Simulation summary

We ran LAK on r2SCAN geometries on an In atom (neighbours O at 2.11, 2.14, 2.15, 2.15, 2.18 and 2.34 Å; nearest metal Ga at 3.07 Å; 4.5 Å from the defect) at interstitial H (charge 0; as H on metal; nearest metals Zn at 1.7 Å, In at 2.1 Å, In at 2.7 Å, In at 3.1 Å and Ga at 3.3 Å) in amorphous InGaZnO4 (a-InGaZnO4) (remark: a learned potential made the glass; the structure isn't a minimum in HSE06; the isotropic part lacks core polarization; this form is never the stable one in HSE06) and found that its Fermi contact term for ¹¹⁵In is -45.2 MHz, its smallest-magnitude principal value of the ¹¹⁵In hyperfine tensor is -34.4 MHz, its principal hyperfine parameter Aii of ¹¹⁵In (second largest in magnitude) is -50.5 MHz and its ¹¹⁵In A-tensor principal value (largest by absolute value) is -50.7 MHz.

We ran LAK on r2SCAN geometries on an In atom (neighbours O at 2.02, 2.03, 2.11, 2.36 and 2.51 Å; nearest metal Ga at 3.18 Å; 2.6 Å from the defect) at an O vacancy (charge +1; the missing O was bonded to 1 In and 2 Ga; nearest metals Ga at 2.1 Å, Ga at 2.5 Å, In at 2.6 Å, In at 3.3 Å and Ga at 3.3 Å) in amorphous In-Ga-O with In:Ga = 2:1 (remark: not checked against measurements; a learned potential made the glass; it may ionize in a larger cell; the isotropic part lacks core polarization; this form is never the stable one in HSE06) and found that its Fermi contact term for ¹¹⁵In is 159 MHz, its smallest-magnitude principal value of the ¹¹⁵In hyperfine tensor is 157 MHz, its principal hyperfine parameter Aii of ¹¹⁵In (second largest in magnitude) is 158 MHz and its ¹¹⁵In A-tensor principal value (largest by absolute value) is 163 MHz.

When an In atom (neighbours O at 2.09, 2.11, 2.13, 2.17, 2.40 and 2.55 Å; nearest metal Zn at 2.80 Å; 4.37 Å from the defect) at an O vacancy (charge +1; the missing O was bonded to 1 In, 1 Ga and 1 Zn; nearest metals In at 2.2 Å, Ga at 2.5 Å, Zn at 2.6 Å, Zn at 2.7 Å and In at 3.4 Å) in a-In–Ga–Zn–O with cation ratio In:Ga:Zn = 3:2:1 is calculated with LAK on r2SCAN geometries (remark: not checked against measurements; a learned potential made the glass; it may ionize in a larger cell; the isotropic part lacks core polarization; this form is never the stable one in HSE06), the Fermi contact term for ¹¹⁵In is 251 MHz, the smallest-magnitude principal value of the ¹¹⁵In hyperfine tensor is 250 MHz, the principal hyperfine parameter Aii of ¹¹⁵In (second largest in magnitude) is 251 MHz and the ¹¹⁵In A-tensor principal value (largest by absolute value) is 252 MHz.

When an In atom (neighbours O at 2.09, 2.16, 2.17, 2.17, 2.19 and 2.59 Å; nearest metal Ga at 3.00 Å; 4.67 Å from the defect) at an O vacancy (charge +1; the missing O was bonded to 1 In, 1 Ga and 1 Zn; nearest metals Ga at 1.8 Å, In at 2.3 Å, Zn at 2.6 Å, Ga at 3.4 Å and Zn at 3.5 Å) in a-In–Ga–Zn–O with cation ratio In:Ga:Zn = 2:1:1 is calculated with LAK on r2SCAN geometries (remark: not checked against measurements; a learned potential made the glass; it may ionize in a larger cell; the isotropic part lacks core polarization; this form is never the stable one in HSE06), the Fermi contact term for ¹¹⁵In is 64.0 MHz, the smallest-magnitude principal value of the ¹¹⁵In hyperfine tensor is 62.8 MHz, the principal hyperfine parameter Aii of ¹¹⁵In (second largest in magnitude) is 62.9 MHz and the ¹¹⁵In A-tensor principal value (largest by absolute value) is 66.3 MHz.

When an In atom (neighbours O at 2.16, 2.29, 2.32, 2.39 and 2.52 Å; nearest metal Ga at 3.06 Å; 2.62 Å from the defect) with the most spin in its sphere at an O vacancy (charge +1; the missing O was bonded to 1 In, 1 Ga and 1 Zn; nearest metals Ga at 1.9 Å, Zn at 2.0 Å, In at 2.6 Å, In at 3.1 Å and Ga at 3.4 Å) in a-In–Ga–Zn–O with cation ratio In:Ga:Zn = 1:2:1 is calculated with r²SCAN (remark: not checked against measurements; a learned potential made the glass; this method's Ga and In couplings were 30 to 70% too small in two measured radicals; the isotropic part lacks core polarization; this form is never the stable one in HSE06), the Fermi contact term for ¹¹⁵In is 6941 MHz, the smallest-magnitude principal value of the ¹¹⁵In hyperfine tensor is 6877 MHz, the principal hyperfine parameter Aii of ¹¹⁵In (second largest in magnitude) is 6878 MHz and the ¹¹⁵In A-tensor principal value (largest by absolute value) is 7067 MHz.

When an In atom (neighbours O at 2.10, 2.13, 2.17, 2.20 and 2.22 Å; nearest metal Zn at 2.99 Å; 2.16 Å from the defect) at an O vacancy holding one H (charge 0; as H on metal; the missing O was bonded to 1 In and 3 Zn; nearest metals Zn at 1.9 Å, Zn at 2.0 Å, In at 2.2 Å, Zn at 2.2 Å and Zn at 3.1 Å) in amorphous In-Ga-Zn oxide (In:Ga:Zn = 5:1:6) is calculated with HSE06 on r2SCAN geometries (remark: not checked against measurements; a learned potential made the glass; it may ionize in a larger cell; this method's Ga and In couplings were 30 to 70% too small in two measured radicals; the isotropic part lacks core polarization; this form is never the stable one in HSE06), the Fermi contact term for ¹¹⁵In is 163 MHz, the smallest-magnitude principal value of the ¹¹⁵In hyperfine tensor is 156 MHz, the principal hyperfine parameter Aii of ¹¹⁵In (second largest in magnitude) is 157 MHz and the ¹¹⁵In A-tensor principal value (largest by absolute value) is 177 MHz.

When an In atom (neighbours O at 2.05, 2.08, 2.08, 2.25 and 2.41 Å; nearest metal Zn at 2.85 Å; 5.02 Å from the defect) at an O vacancy holding one H (charge 0; as H on metal; the missing O was bonded to 2 In, 1 Ga and 1 Zn; nearest metals Zn at 1.9 Å, Ga at 2.0 Å, In at 2.1 Å, In at 2.2 Å and Ga at 3.7 Å) in a-In–Ga–Zn–O with cation ratio In:Ga:Zn = 3:1:2 is calculated with r²SCAN (remark: not checked against measurements; a learned potential made the glass; it may ionize in a larger cell; this method's Ga and In couplings were 30 to 70% too small in two measured radicals; the isotropic part lacks core polarization; this form is never the stable one in HSE06), the Fermi contact term for ¹¹⁵In is 126 MHz, the smallest-magnitude principal value of the ¹¹⁵In hyperfine tensor is 126 MHz, the principal hyperfine parameter Aii of ¹¹⁵In (second largest in magnitude) is 126 MHz and the ¹¹⁵In A-tensor principal value (largest by absolute value) is 128 MHz.

We ran HSE06 on r2SCAN geometries on an In atom (neighbours O at 2.09, 2.11, 2.13, 2.17 and 2.22 Å; nearest metal Ga at 3.08 Å; 2.53 Å from the defect) at an O vacancy (charge +1; the missing O was bonded to 1 In and 3 Ga; nearest metals Ga at 1.8 Å, Ga at 2.1 Å, Ga at 2.5 Å, In at 2.5 Å and Ga at 3.2 Å) in amorphous In-Ga-Zn oxide (In:Ga:Zn = 1:4:1) (remark: not checked against measurements; a learned potential made the glass; this method's Ga and In couplings were 30 to 70% too small in two measured radicals; the isotropic part lacks core polarization; this form is never the stable one in HSE06) and found that its Fermi contact term for ¹¹⁵In is 21.9 MHz, its smallest-magnitude principal value of the ¹¹⁵In hyperfine tensor is 20.9 MHz, its principal hyperfine parameter Aii of ¹¹⁵In (second largest in magnitude) is 21.6 MHz and its ¹¹⁵In A-tensor principal value (largest by absolute value) is 23.3 MHz.

When an In atom (neighbours O at 2.11, 2.13, 2.16, 2.23 and 2.26 Å; nearest metal In at 3.24 Å; 2.22 Å from the defect) with the most spin in its sphere at an O vacancy (charge +1; the missing O was bonded to 4 In; nearest metals In at 2.2 Å, In at 2.3 Å, In at 2.3 Å, In at 2.4 Å and In at 3.6 Å) in amorphous In-Ga-O with In:Ga = 3:1 is calculated with r²SCAN (remark: not checked against measurements; a learned potential made the glass; it may ionize in a larger cell; this method's Ga and In couplings were 30 to 70% too small in two measured radicals; the isotropic part lacks core polarization; this form is never the stable one in HSE06), the Fermi contact term for ¹¹⁵In is 959 MHz, the smallest-magnitude principal value of the ¹¹⁵In hyperfine tensor is 931 MHz, the principal hyperfine parameter Aii of ¹¹⁵In (second largest in magnitude) is 932 MHz and the ¹¹⁵In A-tensor principal value (largest by absolute value) is 1015 MHz.

When an In atom (neighbours O at 2.05, 2.10, 2.13, 2.15 and 2.27 Å; nearest metal In at 3.15 Å; 4.4 Å from the defect) at an O vacancy (charge +1; the missing O was bonded to 3 In; nearest metals In at 1.9 Å, In at 2.0 Å, In at 2.9 Å, In at 3.6 Å and In at 3.7 Å) in amorphous In2O3 (a-In2O3) is calculated with LAK on r2SCAN geometries (remark: not checked against measurements; a learned potential made the glass; it may ionize in a larger cell; the isotropic part lacks core polarization; this form is never the stable one in HSE06), the Fermi contact term for ¹¹⁵In is 104 MHz, the smallest-magnitude principal value of the ¹¹⁵In hyperfine tensor is 100 MHz, the principal hyperfine parameter Aii of ¹¹⁵In (second largest in magnitude) is 101 MHz and the ¹¹⁵In A-tensor principal value (largest by absolute value) is 111 MHz.

When an In atom (neighbours O at 2.08, 2.09, 2.18, 2.20 and 2.31 Å; H at 2.02 Å; nearest metal Zn at 3.00 Å; 2.02 Å from the defect) at interstitial H (charge 0; as H on metal; nearest metals Zn at 1.7 Å, In at 2.0 Å, Zn at 2.8 Å, Zn at 2.9 Å and Zn at 3.0 Å) in a-In–Ga–Zn–O with cation ratio In:Ga:Zn = 2:1:3 is calculated with r²SCAN (remark: a learned potential made the glass; the structure isn't a minimum in HSE06; this method's Ga and In couplings were 30 to 70% too small in two measured radicals; the isotropic part lacks core polarization; this form is never the stable one in HSE06), the Fermi contact term for ¹¹⁵In is -121 MHz, the smallest-magnitude principal value of the ¹¹⁵In hyperfine tensor is -82.0 MHz, the principal hyperfine parameter Aii of ¹¹⁵In (second largest in magnitude) is -138 MHz and the ¹¹⁵In A-tensor principal value (largest by absolute value) is -143 MHz.

We ran LAK on r2SCAN geometries on an In atom (neighbours O at 2.10, 2.13, 2.16, 2.20, 2.21 and 2.30 Å; nearest metal Zn at 2.94 Å; 3.99 Å from the defect) at interstitial H (charge 0; as H on metal; nearest metals Zn at 1.6 Å, Zn at 1.7 Å, Zn at 2.8 Å, In at 2.9 Å and Zn at 3.4 Å) in amorphous In-Zn-O with In:Zn = 1:3 (remark: a learned potential made the glass; the structure isn't a minimum in HSE06; the isotropic part lacks core polarization; this form is never the stable one in HSE06) and found that its Fermi contact term for ¹¹⁵In is -60.1 MHz, its smallest-magnitude principal value of the ¹¹⁵In hyperfine tensor is -58.9 MHz, its principal hyperfine parameter Aii of ¹¹⁵In (second largest in magnitude) is -59.9 MHz and its ¹¹⁵In A-tensor principal value (largest by absolute value) is -61.4 MHz.

We ran r²SCAN on an In atom (neighbours O at 2.10, 2.15, 2.15, 2.16, 2.28 and 2.31 Å; nearest metal Zn at 2.99 Å; 3.07 Å from the defect) at interstitial H (charge 0; as H on metal; nearest metals Zn at 1.7 Å, Zn at 1.8 Å, In at 3.0 Å, In at 3.1 Å and Zn at 3.2 Å) in amorphous In-Zn-O with In:Zn = 1:1 (remark: a learned potential made the glass; the structure isn't a minimum in HSE06; this method's Ga and In couplings were 30 to 70% too small in two measured radicals; the isotropic part lacks core polarization; this form is never the stable one in HSE06) and found that its Fermi contact term for ¹¹⁵In is -41.4 MHz, its smallest-magnitude principal value of the ¹¹⁵In hyperfine tensor is -40.3 MHz, its principal hyperfine parameter Aii of ¹¹⁵In (second largest in magnitude) is -41.6 MHz and its ¹¹⁵In A-tensor principal value (largest by absolute value) is -42.2 MHz.

When an In atom (neighbours O at 2.00, 2.04, 2.23, 2.28, 2.45 and 2.47 Å; nearest metal Ga at 3.30 Å; 5.88 Å from the defect) at an O vacancy holding one H (charge 0; as H on metal; the missing O was bonded to 3 Ga; nearest metals Ga at 1.8 Å, Ga at 1.9 Å, Ga at 2.2 Å, Ga at 3.3 Å and In at 3.9 Å) in amorphous In-Ga-O with In:Ga = 1:5 is calculated with LAK on r2SCAN geometries (remark: not checked against measurements; a learned potential made the glass; the structure isn't a minimum in HSE06; the isotropic part lacks core polarization; this form is never the stable one in HSE06), the Fermi contact term for ¹¹⁵In is 66.0 MHz, the smallest-magnitude principal value of the ¹¹⁵In hyperfine tensor is 64.7 MHz, the principal hyperfine parameter Aii of ¹¹⁵In (second largest in magnitude) is 65.0 MHz and the ¹¹⁵In A-tensor principal value (largest by absolute value) is 68.1 MHz.

We ran r²SCAN on an In atom (neighbours O at 2.08, 2.09, 2.10 and 2.10 Å; nearest metal Zn at 3.19 Å; 4.7 Å from the defect) at an O vacancy (charge +1; the missing O was bonded to 1 In, 1 Ga and 1 Zn; nearest metals Ga at 1.7 Å, Zn at 2.0 Å, In at 2.1 Å, In at 3.3 Å and Zn at 3.4 Å) in a-In–Ga–Zn–O with cation ratio In:Ga:Zn = 2:1:2 (remark: not checked against measurements; a learned potential made the glass; the structure isn't a minimum in HSE06; this method's Ga and In couplings were 30 to 70% too small in two measured radicals; the isotropic part lacks core polarization; this form is never the stable one in HSE06) and found that its Fermi contact term for ¹¹⁵In is 50.5 MHz, its smallest-magnitude principal value of the ¹¹⁵In hyperfine tensor is 48.5 MHz, its principal hyperfine parameter Aii of ¹¹⁵In (second largest in magnitude) is 48.6 MHz and its ¹¹⁵In A-tensor principal value (largest by absolute value) is 54.5 MHz.

When an In atom (neighbours O at 2.11, 2.14, 2.16, 2.20, 2.22 and 2.40 Å; nearest metal In at 3.16 Å; 2.77 Å from the defect) at interstitial H (charge 0; as H on metal; nearest metals Zn at 1.7 Å, In at 2.7 Å, In at 2.7 Å, In at 2.8 Å and In at 3.0 Å) in a-In–Ga–Zn–O with cation ratio In:Ga:Zn = 4:1:1 is calculated with LAK on r2SCAN geometries (remark: a learned potential made the glass; the isotropic part lacks core polarization; this form is never the stable one in HSE06), the Fermi contact term for ¹¹⁵In is -50.7 MHz, the smallest-magnitude principal value of the ¹¹⁵In hyperfine tensor is -50.0 MHz, the principal hyperfine parameter Aii of ¹¹⁵In (second largest in magnitude) is -50.7 MHz and the ¹¹⁵In A-tensor principal value (largest by absolute value) is -51.5 MHz.

We ran HSE06 on r2SCAN geometries on an In atom (neighbours O at 2.13, 2.13, 2.14, 2.17 and 2.22 Å; nearest metal In at 3.19 Å; 2.17 Å from the defect) at an O vacancy (charge +1; the missing O was bonded to 3 In; nearest metals In at 1.9 Å, In at 2.1 Å, In at 2.2 Å, Zn at 3.5 Å and Zn at 3.6 Å) in amorphous In-Zn-O with In:Zn = 2:1 (remark: not checked against measurements; a learned potential made the glass; the structure isn't a minimum in HSE06; it may ionize in a larger cell; this method's Ga and In couplings were 30 to 70% too small in two measured radicals; the isotropic part lacks core polarization; this form is never the stable one in HSE06) and found that its Fermi contact term for ¹¹⁵In is 318 MHz, its smallest-magnitude principal value of the ¹¹⁵In hyperfine tensor is 304 MHz, its principal hyperfine parameter Aii of ¹¹⁵In (second largest in magnitude) is 307 MHz and its ¹¹⁵In A-tensor principal value (largest by absolute value) is 343 MHz.

We ran HSE06 on r2SCAN geometries on an In atom (neighbours O at 2.03, 2.05, 2.14, 2.16 and 2.46 Å; nearest metal Zn at 2.90 Å; 4.42 Å from the defect) at an O vacancy (charge +1; the missing O was bonded to 2 In, 1 Ga and 1 Zn; nearest metals Ga at 1.8 Å, Zn at 2.0 Å, In at 2.5 Å, In at 3.0 Å and Ga at 3.5 Å) in a-In–Ga–Zn–O with cation ratio In:Ga:Zn = 5:1:3 (remark: not checked against measurements; a learned potential made the glass; this method's Ga and In couplings were 30 to 70% too small in two measured radicals; the isotropic part lacks core polarization; this form is never the stable one in HSE06) and found that its Fermi contact term for ¹¹⁵In is -23.1 MHz, its smallest-magnitude principal value of the ¹¹⁵In hyperfine tensor is -22.7 MHz, its principal hyperfine parameter Aii of ¹¹⁵In (second largest in magnitude) is -23.2 MHz and its ¹¹⁵In A-tensor principal value (largest by absolute value) is -23.5 MHz.

We ran r²SCAN on an In atom (neighbours O at 2.07, 2.07, 2.12, 2.13 and 2.20 Å; nearest metal Zn at 3.18 Å; 5.12 Å from the defect) at an O vacancy (charge +1; the missing O was bonded to 2 Ga and 1 Zn; nearest metals Ga at 1.1 Å, Ga at 2.1 Å, Zn at 2.4 Å, Zn at 3.1 Å and Zn at 3.6 Å) in amorphous In-Ga-Zn oxide (In:Ga:Zn = 1:3:6) (remark: not checked against measurements; a learned potential made the glass; this method's Ga and In couplings were 30 to 70% too small in two measured radicals; the isotropic part lacks core polarization; this form is never the stable one in HSE06) and found that its Fermi contact term for ¹¹⁵In is 31.1 MHz, its smallest-magnitude principal value of the ¹¹⁵In hyperfine tensor is 29.0 MHz, its principal hyperfine parameter Aii of ¹¹⁵In (second largest in magnitude) is 29.8 MHz and its ¹¹⁵In A-tensor principal value (largest by absolute value) is 34.5 MHz.

We ran LAK on r2SCAN geometries on an In atom (neighbours O at 2.05, 2.06, 2.16, 2.25 and 2.42 Å; nearest metal Ga at 3.04 Å; 2.44 Å from the defect) at an O vacancy (charge +1; the missing O was bonded to 3 In; nearest metals In at 2.0 Å, In at 2.0 Å, In at 2.4 Å, Ga at 3.2 Å and In at 3.5 Å) in amorphous In-Ga-O with In:Ga = 1:1 (remark: not checked against measurements; a learned potential made the glass; the isotropic part lacks core polarization; this form is never the stable one in HSE06) and found that its Fermi contact term for ¹¹⁵In is 168 MHz, its smallest-magnitude principal value of the ¹¹⁵In hyperfine tensor is 162 MHz, its principal hyperfine parameter Aii of ¹¹⁵In (second largest in magnitude) is 165 MHz and its ¹¹⁵In A-tensor principal value (largest by absolute value) is 177 MHz.

When an In atom (neighbours O at 2.01, 2.11, 2.11 and 2.19 Å; nearest metal In at 3.05 Å; 2.18 Å from the defect) with the most spin in its sphere at an O vacancy (charge +1; the missing O was bonded to 4 In; nearest metals In at 2.2 Å, In at 2.2 Å, In at 2.3 Å, In at 2.3 Å and In at 3.4 Å) in a-In–Ga–Zn–O with cation ratio In:Ga:Zn = 10:1:1 is calculated with LAK on r2SCAN geometries (remark: not checked against measurements; a learned potential made the glass; it may ionize in a larger cell; the isotropic part lacks core polarization; this form is never the stable one in HSE06), the Fermi contact term for ¹¹⁵In is 1476 MHz, the smallest-magnitude principal value of the ¹¹⁵In hyperfine tensor is 1423 MHz, the principal hyperfine parameter Aii of ¹¹⁵In (second largest in magnitude) is 1426 MHz and the ¹¹⁵In A-tensor principal value (largest by absolute value) is 1579 MHz.

When an In atom (neighbours O at 2.11, 2.12, 2.17, 2.24 and 2.31 Å; nearest metal In at 3.27 Å; 2.46 Å from the defect) at an O vacancy (charge +1; the missing O was bonded to 2 In and 2 Zn; nearest metals Zn at 1.9 Å, In at 2.0 Å, In at 2.5 Å, Zn at 3.0 Å and Ga at 3.4 Å) in amorphous In-Ga-Zn oxide (In:Ga:Zn = 1:1:2) is calculated with LAK on r2SCAN geometries (remark: not checked against measurements; a learned potential made the glass; the isotropic part lacks core polarization; this form is never the stable one in HSE06), the Fermi contact term for ¹¹⁵In is 84.0 MHz, the smallest-magnitude principal value of the ¹¹⁵In hyperfine tensor is 76.0 MHz, the principal hyperfine parameter Aii of ¹¹⁵In (second largest in magnitude) is 77.0 MHz and the ¹¹⁵In A-tensor principal value (largest by absolute value) is 99.0 MHz.